DFT results

HSE06 predicts that Ca on Ga's site next to Fe on Ga's site in wurtzite GaN (P63mc) (charge +1, spin 5/2, about Cs symmetry, nucleus: Ga with 4 N at 1.94 to 1.97 Å, 3.17 Å from the atom with the most spin, mean of 2 alike) (remark: the ground state is unsure) has a quadrupole coupling eQVzz/h of ⁶⁹Ga of 7.91 MHz, a field-gradient asymmetry η of 0.69, a net spin on the atom (in its Voronoi cell) of 0.009 electrons, a net s spin on the atom (in its PAW sphere) of 0.002 electrons, a net p spin on the atom (in its PAW sphere) of 0.005 electrons and a net d spin on the atom (in its PAW sphere) of 0.003 electrons.